Compound	System	Theory	Remark	Result
amorphous HfO2 with 6.7×10¹⁴ OH/cm²	reaction O-H* + Hf(NMe2)4 → O-Hf(NMe2)3* + HNMe2 (Hf(NMe2)4 = tetrakis(dimethylamido)hafnium) at a full inhibitor layer of FC6H4NH2 (bound by FC6H4NH2 + OH* → C6H5NF* + H2O; 3.3 per nm²), 1.19 nm² surface unit cell	rev-vdW-DF2//r2SCAN+rVV10	not checked against measurements; a surface atom is drawn up, over an unknown barrier; from a constrained structure, not a true saddle; one patch of a glass that a learned potential made; the inhibitors move aside, over an unknown barrier	transition-state energy relative to the separated reactants 0.53 eV; activation energy E_a referenced to the adsorbed state 1.27 eV; E_TS(inhibited) − E_TS(uninhibited), each at its best site 2.20 eV
clean TiN(100)	tricarbonyl(1,3-cyclohexadiene)ruthenium adsorbed on a full inhibitor layer of ethanol (bound by EtOH → C2H5O* + ½ H2; 6.7 per nm²), 1.78 nm² surface unit cell	rev-vdW-DF2//r2SCAN+rVV10	not checked against measurements; its electronic state is in doubt	energy of molecular adsorption, with negative values meaning bound -0.40 eV
amorphous SiO2 with 4.1 OH per nm²	tetrakis(dimethylamido)hafnium adsorbed on a full inhibitor layer of octylphosphonic acid (bound by OctPO3H2 + OH* → PC8H18O3* + H2O; 4.1 per nm²), less one molecule per cell,, 1.45 nm² cell	optB88-vdW//r2SCAN+rVV10	not checked against measurements; one patch of a glass that a learned potential made; the reference layer relaxed to a lower form; the slab has a lower form	energy of molecular adsorption, with negative values meaning bound -1.11 eV
pristine W(110)	TaCl5 adsorbed on a full inhibitor layer of butanethiol (bound by BuSH → C4H9S* + ½ H2; 6.1 per nm²), 1.48 nm² surface unit cell	transition-state theory on optB88-vdW//r2SCAN+rVV10	not checked against measurements; with estimated vibrations	Arrhenius activation energy of molecular desorption at 400 °C 0.65 eV; lg(k_des/s⁻¹), molecular desorption, T = 250 °C 10.4; lg(k_des/s⁻¹), molecular desorption, T = 400 °C 11.8; lg(k_des/s⁻¹), molecular desorption, T = 550 °C 12.7
pristine Ru(0001)	reaction Hf(NMe2)4 → C8H23HfN4* + H* (by C-H scission; Hf(NMe2)4 = tetrakis(dimethylamido)hafnium) at a full inhibitor layer of 1,2-ethanedithiol (bound by ethanedithiol → C2H5S2* + ½ H2; 3.2 per nm²), less one molecule per cell,, 1.57 nm² supercell, gas pressure 10 Pa	transition-state theory on rev-vdW-DF2//r2SCAN+rVV10	not checked against measurements; assumes that the H is carried off; with estimated vibrations	log10(net TOF / s⁻¹) at 150 °C, without competing reactions -4.6; log10(net TOF / s⁻¹) at 250 °C, without competing reactions -5.0; log10(net TOF / s⁻¹) at 350 °C, without competing reactions -5.2
pristine Cu(111)	reaction HfCl4 → HfCl3* + Cl* at a full inhibitor layer of CF3C2H4SH (bound by CF3C2H4SH → C3H4SF3* + ½ H2; 6.1 per nm²), less one molecule per cell,, 1.48 nm² surface unit cell	optB88-vdW//r2SCAN+rVV10	not checked against measurements; the inhibitors move aside, over an unknown barrier; the reference layer relaxed to a lower form	ΔE, separated reactants → adsorbed products 1.08 eV
pristine amorphous Al2O3	tricarbonyl(trimethylenemethane)ruthenium adsorbed on a full inhibitor layer of aniline (bound by aniline → C6H6N* + H*; 2.7 per nm²), 1.11 nm² surface unit cell	HSE06-D3(BJ)//r2SCAN+rVV10	not checked against measurements; one patch of a glass that a learned potential made	energy of molecular adsorption, with negative values meaning bound -1.08 eV
pristine Mo(110)	reaction Al(iBu)3 → C12H26Al* + H* (by C-H scission; Al(iBu)3 = triisobutylaluminium) at a full inhibitor layer of butanethiol (bound by BuSH → C4H9S* + ½ H2; 5.9 per nm²), less one molecule per cell,, 1.54 nm² supercell, gas pressure 10 Pa	transition-state theory on rev-vdW-DF2//r2SCAN+rVV10	not checked against measurements; an unconfirmed saddle; assumes that the H is carried off; with estimated vibrations	log10(net TOF / s⁻¹) at 150 °C, without competing reactions -12.9; log10(net TOF / s⁻¹) at 250 °C, without competing reactions -11.1; log10(net TOF / s⁻¹) at 350 °C, without competing reactions -9.9
pristine Pt(111)	reaction [C4H7O]* + MoCl5 → Cl* + [C4H7O]MoCl4* at a full inhibitor layer of butanal (bound by butanal → C4H7O* + ½ H2; 5.4 per nm²), 1.67 nm² surface unit cell	optB88-vdW//r2SCAN+rVV10	not checked against measurements; an unconfirmed saddle; the reference layer relaxed to a lower form	transition-state energy relative to the separated reactants 1.31 eV